DFT results

Within PBEsol ΔSCF on r2SCAN+rVV10 geometries, an F atom (bonded to C; F-C 1.30 Å; one of 2 alike) of intact adsorbed hexafluorobutadiene on clean m-HfO₂(001) (coverage 0.95 per nm²) (remark: not checked against measurements; the surface is metastable, as it has a lower form; at best metastable, as a reacted form is lower; a bond of the surface opens) is found to have a F 1s binding energy shift with respect to the F–C (1.31 Å) F of the free C₄F₆ molecule of -0.77 eV.